DFT results

compound & space group & system & method & remark & γ$_{surf}$ [J m⁻²] \\
\hline
Cu3Au-type MnPd$_3$ (111) surface & - & 4.4 Å thick film & HSE06 & doubtful: it includes the strain energy of another functional's geometry & 1.3 \\
tetragonal CrMnAl$_2$ (110) surface & P4mm & 8.2 Å thick film & vdW-DF & doubtful: it includes the strain energy of another functional's geometry & 1.7 \\